{"formula": "cleavage of SiH(NH2)2-H at its Si-H bond by the OH⁻ anion in water, a cluster model of hydrogen-rich nitride or polysilazane", "case": "3 further explicit waters, etchant at 1 mol/L, associative path", "xc": "DLPNO-CCSD(T)/CBS//B3LYP-D4 plus ωB97M-V/SMD solvation", "remark": "this method missed its lab check", "reactant-complex free energy at 25 °C, referenced to the free reactants [kJ mol⁻¹]": 34.4, "Gibbs free energy of the first transition state (Si-O bond formation and H transfer) relative to the separated reactants at 25 °C [kJ mol⁻¹]": 62.7, "free-energy difference at 25 °C (first intermediate, an adduct, minus separated reactants) [kJ mol⁻¹]": 24.1, "ΔG‡(TS2) with respect to the separated reactants for Si–H bond scission at 25 °C [kJ mol⁻¹]": 60.4, "G_rel of intermediate 2 after bond scission and attachment of a new group to the center (25 °C, reference: separated reactants) [kJ mol⁻¹]": 18.6, "G(TS3, H transfer) − G(isolated reactants) at 25 °C [kJ mol⁻¹]": 28.2}
{"formula": "Si–O bond cleavage in Si(OH)3-OSn(OH)3 (tin silicate cluster model) by OH⁻ in aqueous solution", "case": "3 further explicit waters, etchant at 1 mol/L, associative path", "xc": "r²SCAN-D4/SMD//B3LYP-D4", "remark": "this method missed its lab check; includes the metal's uptake of water; the metal may hold too few waters; forms with a further bridge, which can be much lower, were left out", "reactant-complex free energy at 25 °C, referenced to the free reactants [kJ mol⁻¹]": -109.1, "Gibbs free energy of the first transition state (Si-O bond formation and H transfer) relative to the separated reactants at 25 °C [kJ mol⁻¹]": -38.9, "Gibbs free energy change for forming the intermediate adduct from the separated reactants at 25 °C [kJ mol⁻¹]": -58.8, "ΔG‡(TS2) with respect to the separated reactants for Si–O bond scission at 25 °C [kJ mol⁻¹]": -51.7, "product-complex free energy at 25 °C, referenced to the free reactants [kJ mol⁻¹]": -97.5}
{"formula": "the aqueous cleavage of the Si-N bond of SiF3-N(CH3)2 (a cluster model of SiCN) by acid hydrolysis with H3O⁺", "case": "3 further explicit waters, etchant at 1 mol/L, associative path", "xc": "ωB97M-V/C-PCM//B3LYP-D4", "remark": "this method missed its lab check", "reactant-complex free energy at 25 °C, referenced to the free reactants [kJ mol⁻¹]": 45.2, "Gibbs free energy of the first transition state (Si-O bond formation and H transfer) relative to the separated reactants at 25 °C [kJ mol⁻¹]": 45.9, "Gibbs free energy change for forming the intermediate adduct from the separated reactants at 25 °C [kJ mol⁻¹]": -23.5, "free-energy change from the separated reactants to the second transition state (Si–N bond scission accompanied by hydrogen transfer) at 25 °C [kJ mol⁻¹]": 18.9, "product-complex free energy at 25 °C, referenced to the free reactants [kJ mol⁻¹]": -87.6}
{"formula": "Si-N bond breaking by aqueous NH4⁺/HF2⁻ etchant in the Si nitride model cluster Si(NH2)2F-NHSiH3", "case": "3 further explicit waters, etchant at 1 mol/L, its parts already together, associative path", "xc": "ωB97M-V/SMD//B3LYP-D4", "remark": "this method missed its lab check", "reactant-complex free energy at 25 °C, referenced to the free reactants [kJ mol⁻¹]": 23.8, "free-energy difference at 25 °C (first intermediate, an adduct, minus separated reactants) [kJ mol⁻¹]": -28.7, "free energy of intermediate 2 (an adduct) with respect to the isolated reactants at 25 °C [kJ mol⁻¹]": -23.1, "free energy of the Si–O bond-forming transition state TS3 relative to the isolated reactants at 25 °C [kJ mol⁻¹]": -8.8, "Int3 adduct free energy vs. free reactants (25 °C) [kJ mol⁻¹]": -51.1}